Simulation summary

With r²SCAN, we obtain for an added chlorine atom in amorphous Ta50Si20N30 (in one cell, at the most stable site, with nearby atoms Ta 2.54, Ta 2.60, N 2.72, Ta 2.77, Ta 2.87, N 2.88, Ta 2.88, N 2.92 Å away, without zero-point energy) (remark: not checked against measurements; a site's energy may be too low, if the glass itself settled; a most stable site has a host atom moved to another place, and a lower one may have been missed; a learned potential made the glass) an incorporation energy per atom at the most stable site (Cl2 gas reference) of -0.06 eV.
Calculations on MoO2Br2(ads) → MoOBr2(ads) + O(ads) on Mo(321) at an O precoverage of 10.8 nm⁻² (cell cross-section 1.11 nm^2) with rev-vdW-DF2 (remark: the barrier may be too high, as the path starts above the reactants' lowest state; the saddle has no imaginary mode on a rigid slab; the surface itself rearranges; the layer rearranges into a higher form than its reference, and a lower one may exist) yield a Mo-O bond length in the transition state (breaking bond) of 2.95 Å, a Bader charge on the adsorbate in the transition state (net) of -2.04 e and a zero-point energy correction to the forward activation energy of 0.00 eV.
Calculations on O_i near the SiO2/4H-SiC interface on the polar c-plane faces (interface 2, SiO2 against the C face ((000-1)) of 4H-SiC, 4.9 Å into the 4H-SiC, bonded to 1 C and 2 Si when charged +2, to 3 Si when charged -2) with HSE (remark: one site in one model; one charge is only metastable; this method missed its lab check) yield an optical charge-transition level from charge -1 to 0, relative to the 4H-SiC VBM of 2.98 eV, a relaxation energy after the vertical transition from charge -1 to 0 of 0.44 eV and a configuration-coordinate difference ΔQ between the 0 and -1 charge states of 1.0 amu^½ Å.
With r2SCAN+rVV10//rev-vdW-DF2, we obtain for the reaction Al(N(CH3)2)2(hfac)* → Al(N(CH3)2)2* + hfac* on Al/Cu-terminated η2-CuAl(001) (axes b < c < a) (hfac: hexafluoroacetylacetonate) (remark: this method puts whole depositions too far uphill) a ΔE of reaction with adsorbates at infinite separation of 0.31 eV.
With GGA-PBEsol, we obtain for the band of the symmetric Si-Cl stretch of Cl bonded to Si (one mode per cell) at the reacting site after the step SiH2Cl2(g) → SiHCl2* + H* (at the two atoms of one dimer (bare Si and bare C)) on pristine Si(001)(2×1) (supercell cross-section 2.4 nm²) (remark: the product may have lower forms) a harmonic frequency of 494 cm⁻¹.
With rev-vdW-DF2, we obtain for an ordered monolayer of the phosphonic acid C12H27O3P (R-PO(OH)2 → RPO3H* + H*, R = dodecyl, H* on a surface anion) on bare tetragonal SrTiO3(001), TiO2-ended (2.2 molecules/nm², 2 per cell) (remark: this kind of calculation missed its lab check; such changes were mostly too negative) a change in work function after coating, taken as the vacuum-level step with band bending neglected of -0.67 eV.
Calculations on a Sn vacancy (VSn) in rutile tin dioxide in P4_2/mnm, no. 136 (total magnetic moment 2 μB for q = -2 and 1 μB for q = -3) with HISS (remark: one charge is never the lowest (negative U); such values missed their lab check) yield a vertical optical transition energy for electron ionization at q = -3 of 2.54 eV and a vertical PL energy, valence band hole captured by the defect at q = -3 of 1.51 eV.
Calculations on the C11b MoSi2(110) / 4 atomic planes of bcc W(110) / C11b MoSi2(110) junction (stacking sequence from the bottom, 4:10:4 surface-cell match, coherency strain at most 0.7%, relative azimuthal rotation of close-packed rows between neighbours 4° then 4°) with r²SCAN (remark: an idealized interface) yield an interlayer spacing (between the W and the upper MoSi2) of 2.32 Å, a shortest W–Si distance across the interface between W and the upper MoSi2 of 2.60 Å and a shortest W–Mo distance across the interface between W and the upper MoSi2 of 2.73 Å.
Calculations on W_3 adsorbed on 4H-SiC(0001) precovered with 1 ML of H (one atop each topmost Si) (lowest-energy motif found, surface reactions not excluded) with GGA-PBEsol (remark: the same calculation in r2SCAN+rVV10 missed its lab check; it reacts with the surface, and a lower structure may well be missing) yield a −E_form per atom of the adsorbed cluster, relative to isolated adatoms (positive = stable) of 1.75 eV.
Calculations on the WOCl4···PH3 precursor complex on the gas-phase protolysis pathway to WO(PH2)Cl3 + HCl (in the singlet electronic state) with PW6B95-D3(BJ)//ωB97X-D3(BJ) (remark: not checked against measurements) yield an enthalpy change from the free reactants at 298 K of -43.1 kJ/mol.
Calculations on a shorted capacitor of wurtzite Al0.67Sc0.33N (0001) between Ti-ended TiN(111) electrodes (8 cation planes thick, ordered alloy with zigzag chains of the rarer cation, rock-salt TiN strained to fit the film, abrupt single-domain model, with Ta in place of the metal of the electrode's first plane at its top interface, polarized toward the top interface, at the interface that the polarization points away from) with r2SCAN+rVV10 (remark: not checked against measurements; the electrode is strained by up to 5.6%) yield a distance between the film's outermost cation plane and the first electrode plane of 2.46 Å, a buckling of the first electrode layer of 0.07 Å, an areal Bader charge density of the nearer half of the electrode of 5.76 e/nm², an avg. Bader charge, outermost film N of -2.18 e and a z(outermost N) − z(outermost cations) in the film (z pointing outward) of 0.87 Å.
With RPBE molecular dynamics, we obtain for one impact of a neutral 25 eV Ar atom on single-layer WSe2 nanosheet (normal incidence, impact line 1.12 Å from a top Se atom and 1.16 Å from a W atom 1.7 Å below the top, slab at 0 K) (remark: not checked against measurements; one trajectory, not a mean) a kinetic energy of the scattered Ar of 6.38 eV and an Ar energy retention on reflection of 25.5 %.
With HSE06 ΔSCF on r2SCAN+rVV10 geometries, we obtain for a C atom (in C6H14O2Ti; bonded to 3 H and C; one of 4 alike) of the adsorbed product of the step O-H* + O-Ti(OiPr)3* → (O)2Ti(OiPr)2* + iPrOH (earlier: Ti(OiPr)4 binds at O-H and loses OiPr as iPrOH) on a-InGaZnO4 functionalized with OH at 6.9 groups/nm² (adsorbed at a surface density of 0.86 × 10¹⁴ per cm²) (remark: not checked against measurements; one small patch, and a learned potential made the glass; the surface is metastable, as it has a lower form; the product may have lower forms) a core-level C 1s binding-energy shift (relative to C bonded to 3 H and C in gaseous Ti(OiPr)4) of -0.37 eV.
Calculations on Sc incorporated on the Hf sublattice adjacent to Nb incorporated on the Hf sublattice (ScHf–NbHf) in monoclinic hafnium oxide (charge -1, spin 1/2, about C1 symmetry, nucleus: O with 1 Nb at 2.04 Å and 2 Hf at 2.04 to 2.14 Å, 2.04 Å from the atom with the most spin) with r2SCAN on HSE06 geometries (remark: in a test radical the isotropic part was over 25% off the all-electron value) yield a Fermi contact hyperfine coupling a_iso of ¹⁷O of -0.53 MHz and a ¹⁷O anisotropic HFCC A_aniso (A∥ = A_iso + 2A_aniso) of -3.50 MHz.
With ωB97M-V/SMD//B3LYP-D4, we obtain for the second transition state in the aqueous cleavage of the Ge-O bond of Ge(OH)3-OSiH3 (a cluster model of SiGe's oxide) by F⁻ (2 further explicit waters, etchant at 1 mol/L, associative path; at this point: Ge-O breaks) a Ge-O WBO (bond to leaving group) of 0.10, a charge of the central Ge in Knizia's intrinsic atomic orbital scheme of 1.80 e and an intrinsic atomic orbital (IAO) charge of the departing oxygen of -1.05 e.
With HSE06 ΔSCF on r2SCAN geometries, we obtain for S on N's site next to a vacancy of N in wurtzite AlN in P63mc (charge -2, atom: N with 4 Al at 1.84 to 2.07 Å, 3.1 Å from the defect) (remark: such values missed their lab check) a N 1s core-level shift relative to the perfect crystal of -1.84 eV.
With harmonic transition-state theory on r2SCAN+rVV10//rev-vdW-DF2, we obtain for the reaction TiCpCl3* → Ti(cyclo[CCHCHCHCH])Cl3* + H* on Al-terminated γ-TiAl(110) precovered with 5.8 C2H5 per nm² (cell cross-section 1.37 nm^2) (remark: the same calculation in rev-vdW-DF2 missed its lab check on clean surfaces' barriers; the surface itself rearranges; may include a further rebuilding of the surface; the slab's lower magnetic state isn't used; may be too fast, as any rise to the separated fragments isn't counted) a log10 of the rate constant of the forward reaction in s⁻¹ at 200 °C of -16.1, a log10 of the rate constant of the forward reaction in s⁻¹ at 300 °C of -11.2, a log10 of the rate constant of the forward reaction in s⁻¹ at 400 °C of -7.8 and a decadic logarithm of the reactive sticking coefficient at 300 °C in the absence of blocking by the layer of -23.5.
With HSE, we obtain for an O atom (bonded to 3 Hf at 1.95 to 2.23 Å; 0.1 Å into the amorphous SiO2 from the SiO2/HfO2 interface nearest the channel's lower face) in a stack of HfO2/SiO2 bilayer on (001)-oriented Si0.5Ge0.5 epitaxially strained to the Si lattice (remark: one small model of the interface; the alloy is an ordered stand-in) an IAO-derived net atomic charge q(O) in the ground state of -0.72 e.
Calculations on RuH(PF3)4(a) → Ru(PF3)4(a) + H(a) on RuAl(110)-Al/Ru with r2SCAN+rVV10//rev-vdW-DF2 (remark: this method puts whole depositions too far uphill; the slab's lower magnetic state isn't used) yield a ΔE of reaction with adsorbates at infinite separation of -0.46 eV.
With harmonic transition-state theory on r2SCAN+rVV10//rev-vdW-DF2, we obtain for Cl transfer to the surface (SiCl4* → SiCl3* + Cl*) on the Si-terminated (112) slab of tetragonal WSi2 with a preadsorbed Br layer of 6.4 atoms nm⁻² (cell cross-section 1.24 nm^2) (remark: the same calculation in rev-vdW-DF2 missed its lab check on clean surfaces' barriers; the surface itself rearranges; the layer rearranges into a lower form than its reference; the layer has a lower arrangement that the search missed; counts from the reactant's rearranged layer; the top may be too high, as its layer is in a higher form than the reactant's; may be too fast, as any rise to the separated fragments isn't counted) a log10 of the rate constant of the forward reaction in s⁻¹ at 200 °C of -8.8, a log10 of the rate constant of the forward reaction in s⁻¹ at 300 °C of -5.2 and a log10 of the rate constant of the forward reaction in s⁻¹ at 400 °C of -2.7.
Calculations on gaseous BMeBr (name: bromo(methyl)boron) with binary-encounter-Bethe (BEB) theory on G0W0 levels//ωB97X-D3(BJ) (remark: not checked against measurements) yield a peak position of the electron-impact ionization cross section of 64 eV.
With HSE, we obtain for the N interstitial (N_i) in zinc-blende ZnS in F-43m, no. 216 (remark: a lower state may be missing; the host's gap may be too narrow; this method missed its lab check) a (+/0) defect level above the top of the valence band of 1.12 eV, a donor ionization energy (+/0) of 2.26 eV, an acceptor ionization energy (0/−) of 2.37 eV and a (0/−) defect level below the bottom of the conduction band of 1.01 eV.
Calculations on the gas-phase reaction Hf(MeCp)2(CH3)2 + Si(OH)2(OSiH3)2 → Hf(OSi(OH)(OSiH3)2)(MeCp)2(CH3) + CH4 (second reactant: a molecular model of a geminal silanol; surface modeled: silica) with ωB97M-V//ωB97X-D3(BJ) (remark: not checked against measurements) yield a ΔH‡ (298 K, singlet path, vs. separated reactants) of -0.3 kJ/mol.
With r2SCAN+rVV10, we obtain for a Co atom (in C6H5CoO; bonded to 6 C, and to 3 Al of the surface) of the adsorbed product of the step CoCp(CO)2 → Co(C5H5)(CO)* + CO* on uncovered (111) face of aluminum (adsorbed at a surface density of 0.91 × 10¹⁴ per cm²) (remark: the product may have lower forms) a shortest Co–C bond length of 1.70 Å, a maximum Co–C bond length of 2.13 Å, a shortest adsorbate–surface Co–Al distance of 2.53 Å, a maximum bond length r_max(Co–Al_surf) of 2.67 Å and a height relative to the topmost heavy atom of the surface before adsorption of 2.2 Å.
Calculations on the band of the rock of CH3 bonded to Si (mixed with the symmetric Si-O stretch of O bonded to two Si; the highest in wavenumber of 3 such; 2 modes per cell) at the reacting site after the step O-H* + O-SiMe2(NMe2)* → (O)2SiMe2* + HNMe2 (earlier: SiMe2(NMe2)2 binds at O-H and loses NMe2 as HNMe2) on SiO2 (amorphous, surface OH: 4.1 nm⁻²) (supercell cross-section 1.5 nm²) with r2SCAN+rVV10 (remark: such values missed their lab check in r2SCAN+rVV10; one small patch, and a learned potential made the glass; the product may have lower forms) yield an intensity-weighted average harmonic wavenumber of 876 cm⁻¹.
Calculations on the aqueous cleavage of the Si-C bond of SiF3-C(SiH3)3 (a cluster model of SiC or SiCO) by HF (3 further explicit waters, etchant at 1 mol/L, associative path) with ωB97M-V/SMD//B3LYP-D4 (remark: this method missed its lab check) yield a relative Gibbs energy of the pre-reactive complex (25 °C, separated reactants as zero) of 29.0 kJ/mol, a Gibbs free energy difference ΔG at 25 °C of transition state 1 (Si-F formation accompanied by H transfer) with respect to the sum of the isolated reactants of 33.2 kJ/mol, a relative Gibbs energy of the intermediate adduct (25 °C, separated reactants taken as zero) of 8.3 kJ/mol, a G_rel(TS2) at 25 °C (Si–C bond rupture and H transfer, separated reactants = 0) of 130.1 kJ/mol and a relative Gibbs energy of the post-reaction complex (25 °C, separated reactants as zero) of -62.9 kJ/mol.
Calculations on I adatom on Rh(111) already carrying 3.0 PF3 species/nm² (cell cross-section 1.01 nm^2) with rev-vdW-DF2 yield a net QTAIM charge on the adsorbate of 0.02 e, a work function shift upon adsorption of -0.25 eV and a highest-frequency harmonic mode of the adsorbate of 131 cm⁻¹.
With r²SCAN, we obtain for rhodium aluminide in Pm-3m, no. 221 (under uniaxial tension along [111], all other stress components relaxed) (remark: this method missed its lab check; in r2SCAN an instability sets in before the peak) a theoretical tensile strength, taken at the first true-stress peak of 23.3 GPa and an ideal strength normalized by Young's modulus of 0.075.
Calculations on Be incorporated on the Ga sublattice (BeGa) in beta-gallium oxide in C2/m, no. 12 (charge 0, spin 1/2, on the Ga site with 4 O at a mean 1.84 Å, about Cs symmetry, nucleus: Ga with 6 O at 1.92 to 2.09 Å, 2.09 Å from the atom with the most spin, mean of 2 alike) with HSE (remark: the isotropic part lacks core polarization) yield an isotropic hyperfine parameter a(⁶⁹Ga) of -50.9 MHz and an axial hyperfine coupling constant b of ⁶⁹Ga (with A∥ = a + 2b) of -0.89 MHz.
With r²SCAN, we obtain for a Zn atom (bonded to 4 O; 2.89 Å from the defect) at an O vacancy with one H 3.8 Å away (charge -1; as H on metal; the missing O was bonded to 2 Ga and 1 Zn; the metals nearest to the vacant site are Zn at 1.7 Å, Ga at 1.8 Å, Zn at 2.1 Å, Zn at 2.4 Å and Zn at 2.8 Å) in amorphous gallium-zinc oxide (1:2 Ga:Zn) (remark: not checked against measurements; a learned potential made the glass; metals trap two of the electrons, and in HSE06 such forms are almost never as stable as charge +1; without the cell's charged background, about 0.2 eV higher per unit of positive charge; with the core hole its sign may differ) a Zn 1s XPS binding energy shift (initial-state approximation) referenced to the mean of all Zn sites in the defect-free film of -0.41 eV and an initial-state Zn 1s core-level shift (CLS) from the same atom's binding energy in the pristine structure of -0.24 eV.
Calculations on interstitial H in amorphous In-Ga-Sn oxide (In:Ga:Sn = 4:1:1) (mean over samples) with r2SCAN + transition-state theory (remark: a learned potential made the glass; the activation energy is too high, to judge by measurements on In-Ga-Zn oxides) yield a log10 D (cm²/s) at 100 °C, E_F at the CBM, with trapping in charge state -1 of -19.0, a log10 D (cm²/s) at 200 °C, E_F at the CBM, with trapping in charge state -1 of -15.4, a log10 D (cm²/s) at 300 °C, E_F at the CBM, with trapping in charge state -1 of -13.0 and a log10 D (cm²/s) at 400 °C, E_F at the CBM, with trapping in charge state -1 of -11.3.
With r2SCAN+rVV10//rev-vdW-DF2, we obtain for Ir(C2H4)2(O2C5H7) adsorbed on B-precovered Ir(211) at 2.2 B nm⁻² (1.82 nm² cell, acac: acetylacetonate) (remark: the same calculation in rev-vdW-DF2 missed its lab check on clean surfaces; it may split as it lands) a chemisorption or physisorption energy (negative if bound) of -3.72 eV and an E_ads − E_ads(clean surface), positive if weaker of 0.20 eV.